{"formula": "alpha-GeTe", "sg": "R3m", "case": "O on Te's site", "xc": "r2SCAN+rVV10 with HSE06 band edges", "remark": "spin-orbit coupling matters here, and is left out; this method missed its lab check", "transition level above valence band (0/-3) [eV]": 0.28, "transition level below conduction band (0/-3) [eV]": 0.44}
{"formula": "α-quartz SiO₂", "case": "hafnium-zirconium pair (Hf_Si–Zr_Si), charge -1, spin 1/2, about C1 symmetry, nucleus: O with 1 Si at 1.59 Å and 1 Zr at 1.97 Å, 1.97 Å from the atom with the most spin", "xc": "r2SCAN on HSE06 geometries", "remark": "a lower, rearranged state exists; in a test radical the isotropic part was over 25% off the all-electron value", "isotropic ¹⁷O hyperfine coupling a [MHz]": -11.7, "axial ¹⁷O hyperfine coupling b (A∥ = a + 2b) [MHz]": -2.30}
{"formula": "a-InGaZnO (In:Ga:Zn = 4:1:1)", "case": "O atom (bonded to 4 In; 3.76 Å from the defect) at an O vacancy (charge 0; the missing O was bonded to 3 In; nearest metals In at 1.7 Å, In at 2.1 Å, In at 2.5 Å, In at 3.1 Å and In at 3.1 Å)", "xc": "LAK on r2SCAN geometries", "remark": "such values missed their lab check; a learned potential made the glass; it may ionize in a larger cell", "quadrupole coupling C_Q of ¹⁷O [MHz]": -2.27}
{"formula": "Ge", "case": "aluminum-sulfur pair (Al_Ge–S_Ge), at the measured lattice, charge 0, spin 1/2, about C3v symmetry, nucleus: Al with 1 S at 2.41 Å and 3 Ge at 2.46 Å, part of the defect, 3.95 Å from the atom with the most spin", "xc": "PBEsol on HSE06 geometries", "remark": "the cell is far too small for this state; sensitive to the k-mesh", "quadrupole coupling eQVzz/h of ²⁷Al [MHz]": 11.9, "net spin on the atom (in its Voronoi cell) [electrons]": 0.013}
{"formula": "outward diffusion of B at the Si-terminated ZrSi2(021) surface", "case": "axes c < a < b, 1.6 B atoms/nm², from its most stable site up to 2.58 Å deep to that on the surface", "xc": "rev-vdW-DF2 + harmonic transition-state theory", "remark": "not checked against measurements; metastable, as a structure with a displaced host atom lies lower; the saddle leads to a state with a displaced host atom", "log10 of the rate constant in s⁻¹ (200 °C)": 8.9, "log10 of the rate constant in s⁻¹ (300 °C)": 9.6, "log10 of the rate constant in s⁻¹ (400 °C)": 10.1}
{"formula": "surface reaction NH₂_ads → NH_ads + H_ads on RuAl(110), Al/Ru termination", "xc": "harmonic transition-state theory on r2SCAN+rVV10//rev-vdW-DF2", "remark": "the same calculation in rev-vdW-DF2 missed its lab check on barriers; the slab's lower magnetic state isn't used", "log10 of the forward rate constant in s⁻¹ (200 °C)": 6.9, "log10 of the forward rate constant in s⁻¹ (300 °C)": 8.0, "log10 of the forward rate constant in s⁻¹ (400 °C)": 8.8, "log10 of the backward rate constant in s⁻¹ (300 °C, per site at unit coverages)": 0.7}
{"formula": "amorphous In-Zn oxide (In:Zn = 1:2)", "case": "O atom (bonded to 2 In and 2 Zn; 3.25 Å from the defect) at an O vacancy (charge 0; the missing O was bonded to 2 In and 2 Zn; nearest metals Zn at 1.5 Å, Zn at 1.6 Å, In at 2.3 Å, In at 2.6 Å and Zn at 2.9 Å)", "xc": "r²SCAN", "remark": "such values missed their lab check; a learned potential made the glass", "quadrupole coupling C_Q of ¹⁷O [MHz]": -2.50, "field-gradient asymmetry η": 0.69}
{"formula": "homogeneous gas-phase protolytic reaction between SiH(CH₃)₃ and HBr producing SiHBr(CH₃)₂ and CH₄", "xc": "r2SCAN-D4//ωB97X-D3(BJ)", "reaction enthalpy at 298 K [kJ/mol]": -106.8}
{"formula": "a-GaZnO (Ga:Zn = 1:5)", "case": "O atom (bonded to 1 Ga and 3 Zn at 1.84 to 2.37 Å), quenched, defect-free, sample ID 3", "xc": "r2SCAN with semicore states", "remark": "such values missed their lab check; a learned potential made the glass", "quadrupole coupling C_Q of ¹⁷O [MHz]": 3.25}
{"formula": "MoC", "sg": "P6̄m2, #187", "case": "silver incorporated on the molybdenum sublattice", "xc": "r²SCAN", "Bader charge of Ag [e]": 0.31, "magnetic moment of Ag [μB]": 0, "relaxation volume [Å³]": 3.0, "shortest Ag-C distance [Å]": 2.34, "shortest Ag-Mo distance [Å]": 2.79}
{"formula": "gaseous Mg(O2CH)", "case": "name: (formato)magnesium", "xc": "G0W0@ωB97X-D3(BJ)//ωB97X-D3(BJ)", "remark": "not checked against measurements", "binding energy of occupied level 1 (counted from the highest, with levels of like energy grouped) [eV]": 7.3, "binding energy of occupied level 2 (counted from the highest, with levels of like energy grouped) [eV]": 11.7, "binding energy of occupied level 3 (counted from the highest, with levels of like energy grouped) [eV]": 12.5, "binding energy of occupied level 4 (counted from the highest, with levels of like energy grouped) [eV]": 15.5, "binding energy of occupied level 5 (counted from the highest, with levels of like energy grouped) [eV]": 16.3, "binding energy of occupied level 6 (counted from the highest, with levels of like energy grouped) [eV]": 17.1}
{"formula": "Cl-terminated Si₀.₅Ge₀.₅(100)-(2×1) with one Cl per dimer atom", "case": "etch step (*Si)SiCl3 → *SiCl + SiCl2(g) (SiCl2 leaving; once the site has reacted with 2 Cl2), Si centre, initial d(Si–Cl) = 2.05, 2.05, 2.06 Å, d(Si–Si) = 2.46 Å, breaking the bonds initially 2.06 and 2.46 Å long, 1.22 nm² cell", "xc": "r2SCAN+rVV10", "remark": "includes the strain of a crowded layer; may include the relief of strain in an etched pit; one random arrangement of the alloy", "change in the cell's outward dipole (after the step, with any gaseous product gone, from the surface before the step) [e Å]": -0.02}
{"formula": "gaseous Se(NH2)(NEt2)⁺", "case": "doublet, cation of: amido(diethylamido)selenium", "xc": "ωB97X-D3(BJ)", "remark": "the ion is at best metastable", "Hirshfeld charge on the Se atom [e]": 0.42, "Hirshfeld charge on the amido ligand [e]": 0.11, "Hirshfeld charge on the diethylamido ligand [e]": 0.46, "Hirshfeld spin population on the Se atom": 0.36, "Hirshfeld spin population on the amido ligand": 0.03, "Hirshfeld spin population on the diethylamido ligand": 0.62}
{"formula": "Si vacancy near the interface of Al₂O₃ on the (0001) face of 4H-SiC", "case": "4H-SiC(0001̄)/Al₂O₃, C face, interface 2, 4.0 Å inside the SiC, site coordination 4 C", "xc": "HSE", "remark": "one site in one model; the defect moves or rebonds away from this site; involves a charge that breaks a bond of the interface's own", "net spin moment (charge state -2) [μB]": 0.00, "shortest distance across the vacancy, C-C (charge state -2) [Å]": 1.49}
{"formula": "amorphous Si2N2O with 1.7 NH2, 3.4 OH and 3.4 NH per nm²", "case": "etch step (*O)Si(OH)3 + H2O(g) + H2O(g) → *OH + H2O(g) + Si(OH)4(g) (H2O breaking the last Si-O back bond, with a second H2O as the proton's relay; once the site has reacted with 2 H2O), at the Si that starts bonded to O at 1.62, O at 1.62, O at 1.63 and O at 1.63 Å, whose 1.62 Å bond breaks, 1.18 nm² cell", "xc": "RPBE//r2SCAN+rVV10", "remark": "not checked against measurements; its edge-sharing tetrahedra may be unusually reactive; one patch of a glass that a learned potential made; one site of one small amorphous model; the surface is metastable, as it has a lower form", "reaction energy (from the separated reactants to the separated products) [eV]": 0.26, "reaction energy (from the separated reactants to the adsorbed products, before desorption) [eV]": -0.29, "desorption energy of both gaseous products [eV]": 0.55}
{"formula": "gas-phase dissociative ionization e⁻ + Zr(OMe)4(PH3) → Zr(OMe)3(PH3) + OCH3⁺ (rearranged) + 2 e⁻", "xc": "PBE0-D3(BJ)//ωB97X-D3(BJ)", "remark": "not checked against measurements", "thermochemical threshold energy at 0 K [eV]": 11.88}